DFT results

Crystal  Symmetry  Functional  Result
NbTi2MoS8  P-6m2  PBE+D3(BJ)  DOS near EF (about ±0.4 eV) 0.403 states/eV per atom
HfZrN2  Fdd2  MACE-MPA-0 (machine-learned potential)  enthalpy of formation -1.74 eV/atom